First-principles data

Within r2SCAN molecular dynamics, the recoil ejection of Si(NH2) from the surface of rearranged form of α-cristobalite SiO2(101) with NH2 (individual trajectory after a 25.7 eV surface-normal kick toward the vacuum on Si(NH2) as a whole, linked to the slab by 3 Si–O bonds, its Si located 2.35 Å below the uppermost atom, 1.63 nm² cell at 0 K) is found to have a net restoring force F acting on the recoiling Si(NH2) at 54.18 fs of 1.42 eV/Å and a net restoring force F acting on the recoiling Si(NH2) at 66.18 fs of 0.47 eV/Å.